Calculations on an O atom (bonded to 1 H at 0.96 Å and 3 Hf at 2.18 to 2.25 Å; bonded to the added H; 5.9 Å into the monoclinic HfO2 from the interface) at interstitial H (charge +1; 5.6 Å into the monoclinic HfO2 from the interface) in a stack of monoclinic HfO2(001) on amorphous SiO2 with r²SCAN ΔSCF on HSE06 geometries (remark: atoms' shifts narrowly missed their lab check; one small model of the interface) yield an O 1s BE shift vs. the mean BE inside defect-free m-HfO₂ of 2.31 eV. With HSE06 ΔSCF, we obtain for an O atom (bonded to 1 H at 0.99 Å and 3 Hf at 2.13 to 2.67 Å; bonded to the added H; 2.6 Å into the amorphous HfO2 from the interface) at interstitial H (charge +1; 1.7 Å into the amorphous HfO2 from the interface) in a stack of all-amorphous HfO₂-on-InGaZnO₄ stack (remark: atoms' shifts narrowly missed their lab check; one small model of the interface) an O 1s binding energy shift relative to the average inside the defect-free amorphous HfO₂ of 1.71 eV. With HSE06 ΔSCF on r²SCAN geometries, we obtain for an O atom (neighbours In at 2.12 Å (which has 5 O), In at 2.22 Å (6 O), In at 2.26 Å (6 O), In at 2.26 Å (6 O); 2.33 Å from the defect) at an O vacancy (charge +2; the missing O was bonded to 2 In and 1 Ga; nearest metals Ga at 2.3 Å, In at 2.5 Å, In at 2.5 Å, Ga at 2.6 Å and In at 2.9 Å) in amorphous In-Ga oxide (In:Ga = 3:1) (remark: not checked against measurements; a learned potential made the glass; without the cell's charged background, about 0.2 eV higher per unit of positive charge) an oxygen 1s core-level binding energy minus its mean value in the film without defects of 0.60 eV. With LAK ΔSCF on r²SCAN geometries, we obtain for an O atom (neighbours Ga at 1.92 Å (which has 5 O), Zn at 2.03 Å (4 O), In at 2.19 Å (4 O), In at 2.27 Å (6 O); 2.66 Å from the defect) at an O vacancy holding two H (charge 0; as two H on metals; the missing O was bonded to 1 In, 1 Ga and 1 Zn; nearest metals Ga at 1.7 Å, Zn at 2.1 Å, In at 2.2 Å, Zn at 3.4 Å and Ga at 3.5 Å) in In-Ga-Zn oxide (amorphous, 2:1:2 metal atomic ratio) (remark: not checked against measurements; a learned potential made the glass) an oxygen 1s core-level binding energy minus its mean value in the film without defects of 0.31 eV. Calculations on an O atom (bonded to 1 H at 0.99 Å and 3 Hf at 2.23 to 2.66 Å; bonded to the added H; 2.8 Å into the amorphous HfO2 from the electrode's outer plane) at H on O's site (1.9 Å into the amorphous HfO2 from the electrode's outer plane) in a stack of a-HfO₂ between platinum (111) contacts with PBEsol ΔSCF on r²SCAN geometries (remark: atoms' shifts narrowly missed their lab check; one small model of the interface; the stack has a lower, rebuilt form; includes a wider rearrangement of the stack; atoms move off their sites) yield an O 1s CLS vs. the same atom with the defect absent of 1.10 eV, an O 1s binding-energy shift excluding final-state screening, vs. the same atom with no defect of 0.79 eV and an O 1s ΔBE, final-state part (with defect minus without, same atom) of 0.31 eV. With HSE06 ΔSCF on r²SCAN geometries, we obtain for Ge on Zr's site next to Ge on Zr's site in monoclinic ZrO2 (space group P21/c) (charge -2, atom: O with 1 Ge at 1.86 Å and 2 Zr at 2.20 to 2.24 Å, 1.9 Å from the defect) (remark: such values missed their lab check) an O 1s XPS chemical shift vs. the equivalent site in the defect-free crystal of -0.60 eV and an O 1s core-level binding energy shift relative to the average over O sites in the perfect crystal of -0.35 eV. With LAK ΔSCF on r²SCAN geometries, we obtain for an O atom (neighbours Ga at 1.88 Å (which has 4 O), Ga at 1.90 Å (4 O), Ga at 1.91 Å (4 O); 2.08 Å from the defect) at an O vacancy (charge +2; the missing O was bonded to 3 Ga; nearest metals Ga at 2.0 Å, Ga at 2.1 Å, Ga at 2.2 Å, In at 3.2 Å and Ga at 3.7 Å) in amorphous indium-gallium oxide (1:2 In:Ga) (remark: not checked against measurements; a learned potential made the glass; includes a lasting rearrangement of the glass; without the cell's charged background, about 0.2 eV higher per unit of positive charge) an oxygen 1s core-level binding energy minus its mean value in the film without defects of 1.18 eV. Calculations on an O atom (bonded to 1 H at 0.96 Å, 1 Si at 1.68 Å and 1 In at 2.39 Å; bonded to the added H; 2.0 Å into the amorphous SiO2 from the interface) at interstitial H (charge +1; 2.8 Å into the amorphous SiO2 from the interface) in a stack of amorphous SiO2 on amorphous InGaZnO4 (model 2) with PBEsol ΔSCF on HSE06 geometries (remark: atoms' shifts narrowly missed their lab check; one small model of the interface) yield an O 1s CLS vs. the same atom with the defect absent of 3.65 eV, an O 1s binding-energy shift excluding final-state screening, vs. the same atom with no defect of 2.93 eV and an O 1s ΔBE, final-state part (with defect minus without, same atom) of 0.72 eV. Calculations on an O atom (bonded to 3 Al at 1.76 to 1.84 Å; 2.2 Å from the defect's centre; 2.8 Å into the amorphous Al2O3 from the interface) at an O vacancy (charge +2; 4.4 Å into the amorphous Al2O3 from the interface) in a stack of non-crystalline Al₂O₃ on the (-201) plane of beta-phase Ga₂O₃ with r²SCAN ΔSCF on HSE06 geometries (remark: atoms' shifts narrowly missed their lab check; one small model of the interface; the glass has partly ordered) yield an O 1s CLS vs. the same atom with the defect absent of 2.29 eV. With r²SCAN ΔSCF, we obtain for the Ga-Ga pair (Ga_{Mg}–Ga_{Mg}) in B1 magnesium oxide (charge 0, atom: O with 4 Mg at 1.96 to 2.23 Å and 2 Ga at 2.00 to 2.39 Å, 2.0 Å from the defect) (remark: such values missed their lab check) a binding-energy shift of the O 1s photoemission peak from its position in the defect-free material of -0.52 eV, an initial-state component of the oxygen 1s XPS chemical shift, referenced to the defect-free host of 0.12 eV and a screening contribution to the O 1s binding-energy shift with respect to the pristine crystal of -0.64 eV. Calculations on a hydroxyl's O at interstitial H (charge -1; with two electrons trapped on metals) in amorphous In-Ga oxide (In:Ga = 1:5) with HSE06 ΔSCF on r²SCAN geometries (remark: a learned potential made the glass; without the cell's charged background, about 0.2 eV higher per unit of positive charge; some sites may ionize in a larger cell; some sites aren't minima in HSE06; most sites include a lasting rearrangement of the glass; most sites are probably less stable than at charge +1) yield a chemical shift of the O 1s binding energy with respect to its average in the defect-free film, averaged over the 3 O atoms bound to 1 In and 2 Ga of 1.30 eV. Calculations on an O atom (neighbours Zn at 2.00 Å (which has 4 O), In at 2.07 Å (4 O), Zn at 2.13 Å (4 O), In at 2.20 Å (4 O); 3.01 Å from the defect) at an O vacancy holding two H (charge 0; as two H on metals; the missing O was bonded to 4 In; nearest metals In at 2.2 Å, In at 2.3 Å, In at 2.4 Å, In at 2.8 Å and Zn at 3.0 Å) in In-Ga-Zn oxide (amorphous, 2:1:3 metal atomic ratio) with LAK ΔSCF on r²SCAN geometries (remark: not checked against measurements; a learned potential made the glass) yield an oxygen 1s core-level binding energy minus its mean value in the film without defects of 0.08 eV. Calculations on an O atom (neighbours Ga at 1.89 Å (which has 5 O), Ga at 1.90 Å (4 O), Ga at 1.99 Å (5 O), Ga at 2.10 Å (4 O); 3.97 Å from the defect) at an O vacancy holding one H (charge -1; as H on metal; the missing O was bonded to 3 Ga; nearest metals Ga at 1.6 Å, Ga at 1.9 Å, Ga at 2.1 Å, Ga at 3.2 Å and Ga at 3.4 Å) in Ga₂O₃ (amorphous) with LAK ΔSCF on r²SCAN geometries (remark: not checked against measurements; a learned potential made the glass; metals trap two of the electrons; without the cell's charged background, about 0.2 eV higher per unit of positive charge) yield an oxygen 1s core-level binding energy minus its mean value in the film without defects of 0.66 eV. With HSE06 ΔSCF, we obtain for an O atom (bonded to 2 Si at 1.62 Å with an angle of 142°; 4.8 Å from the defect's centre; 4.1 Å into the amorphous SiO2 from the interface) at an O vacancy (charge 0; 5.5 Å into the amorphous SiO2 from the interface) in a stack of SiO2 on GaN(1-100) (remark: atoms' shifts narrowly missed their lab check; one small model of the interface) an O 1s binding energy shift relative to the average inside the defect-free amorphous SiO₂ of -0.03 eV. Calculations on an O atom (in C3H8O3V; bonded to C and V) of the adsorbed product of the step O-VO(OiPr)2* + H2O → O-VO(OH)(OiPr)* + iPrOH (earlier: VO(OiPr)3 binds at O-H and loses OiPr as iPrOH) on (101) surface of α-cristobalite SiO₂ with a single-silanol density of 4.9 nm⁻² (coverage 0.61 per nm²) with HSE06 ΔSCF on r²SCAN+rVV10 geometries (remark: not checked against measurements; the product may have lower forms) yield a core-level O 1s binding-energy shift (relative to O bonded to C and V in gaseous VO(OiPr)3) of 0.68 eV. Calculations on an O atom (bonded to 2 Si at 1.62 to 1.63 Å with an angle of 139°; 3.2 Å from the defect's centre; 3.5 Å into the amorphous SiO2 from the other interface) at interstitial C (charge -1; spin moment 1 μB; 4.5 Å into the amorphous SiO2 from the interface) in a stack of SiO2 on 4H-SiC(11-20) with PBEsol ΔSCF on HSE06 geometries (remark: atoms' shifts narrowly missed their lab check; one small model of the interface; the mean of any spin-split line) yield an O 1s binding energy shift relative to the average inside the defect-free amorphous SiO₂ of -0.23 eV. With r²SCAN ΔSCF on HSE06 geometries, we obtain for an O atom (bonded to 1 Si at 1.60 Å and 1 Al at 1.67 Å with an angle of 140°; bonded to the added Al; 3.7 Å into the amorphous SiO2 from the interface) at a Si dangling bond (backed by three O) with Al in place of the Si (charge 0; 3.2 Å into the amorphous SiO2 from the interface) in a stack of SiO2 on Si(001) (remark: atoms' shifts narrowly missed their lab check; one small model of the interface) an O 1s CLS vs. the same atom with the defect absent of -0.36 eV. With r²SCAN ΔSCF on r²SCAN+rVV10 geometries, we obtain for an O atom (bonded to C, and to Hf of the surface; one of 3 alike) of intact adsorbed dicobalt hexacarbonyl tert-butylacetylene on hydroxylated monoclinic HfO2(-111), with 2.3 terminal OH and 2.3 bridging OH per nm² (coverage 0.76 per nm²) (remark: not checked against measurements; less sure, as electrons probably drifted into a level that the hole pulls down) a core-level O 1s binding-energy shift (relative to O bonded to C in gaseous CCTBA) of -0.15 eV and a final-state (screening) part of the O 1s shift (relative to O bonded to C in gaseous CCTBA) of -1.04 eV. Calculations on an O atom (of a hydroxyl; neighbours Ga at 1.89 Å (which has 3 O), In at 2.22 Å (6 O); H at 0.983 Å; 0.98 Å from the defect) at an O vacancy holding two H (charge +2; as one H on metal and a hydroxyl; the missing O was bonded to 3 Ga; nearest metals Ga at 1.5 Å, Zn at 2.9 Å, Ga at 3.0 Å, Ga at 3.0 Å and Ga at 3.0 Å) in amorphous In-Ga-Zn oxide (In:Ga:Zn = 1:4:1) with HSE06 ΔSCF on r²SCAN geometries (remark: a learned potential made the glass; includes a lasting rearrangement of the glass; without the cell's charged background, about 0.2 eV higher per unit of positive charge) yield an oxygen 1s core-level binding energy minus its mean value in the film without defects of 0.90 eV. Calculations on the O atom (of those within 4 Å) whose 1s level changes most at an O vacancy holding one H (charge +1) in In-Ga-Zn oxide (amorphous, 1:3:6 metal atomic ratio) with LAK ΔSCF on r²SCAN geometries (remark: not checked against measurements; a learned potential made the glass; without the cell's charged background, about 0.2 eV higher per unit of positive charge; some sites include a lasting rearrangement of the glass) yield an average O 1s binding energy shift of the 3 O atoms coordinated by 1 In, 1 Ga and 2 Zn, with respect to the O average in the defect-free film of 0.43 eV. With HSE06 ΔSCF on r²SCAN geometries, we obtain for an O atom (neighbours Ga at 1.83 Å (which has 4 O), Ga at 1.95 Å (5 O), In at 2.08 Å (6 O); 2.68 Å from the defect) at an O vacancy holding two H (charge 0; as two H on metals; the missing O was bonded to 1 In and 2 Ga; nearest metals Ga at 1.9 Å, Ga at 2.0 Å, In at 2.5 Å, In at 3.1 Å and In at 3.3 Å) in amorphous In-Ga oxide (In:Ga = 2:1) (remark: not checked against measurements; a learned potential made the glass) an oxygen 1s core-level binding energy minus its mean value in the film without defects of 0.01 eV. Calculations on an O atom (neighbours In at 2.03 Å (which has 4 O), Zn at 2.07 Å (5 O), In at 2.08 Å (5 O); 2.81 Å from the defect) at an O vacancy (charge 0; the missing O was bonded to 4 In; nearest metals In at 2.0 Å, In at 2.1 Å, In at 2.5 Å, In at 2.7 Å and Ga at 3.4 Å) in In-Ga-Zn oxide (amorphous, 4:1:1 metal atomic ratio) with LAK ΔSCF on r²SCAN geometries (remark: not checked against measurements; a learned potential made the glass) yield an oxygen 1s core-level binding energy minus its mean value in the film without defects of 0.13 eV. With r²SCAN ΔSCF on HSE06 geometries, we obtain for an O atom (bonded to 4 Zr at 2.11 to 2.36 Å; 2.2 Å from the defect's centre; 5.9 Å into the amorphous ZrO2 from the interface) at an O vacancy (charge +1; spin moment 1 μB; 5.6 Å into the amorphous ZrO2 from the interface) in a stack of all-amorphous ZrO₂-on-Al₂O₃ stack (remark: atoms' shifts narrowly missed their lab check; one small model of the interface; the mean of any spin-split line; includes a wider rearrangement of the stack) an O 1s binding energy shift relative to the average inside the defect-free amorphous ZrO₂ of 0.54 eV. With PBEsol ΔSCF on r²SCAN geometries, we obtain for the Sr-vacancy pair (Sr_{La}–V_{O}) in A-type lanthanum oxide (charge -1, on the O site with 6 La at 2.73 Å, atom: O with 3 La at 2.33 to 2.40 Å and 1 Sr at 2.45 Å, 2.4 Å from the defect) (remark: such values missed their lab check) an O 1s XPS chemical shift vs. the equivalent site in the defect-free crystal of -0.31 eV and an O 1s core-level binding energy shift relative to the average over O sites in the perfect crystal of -0.19 eV.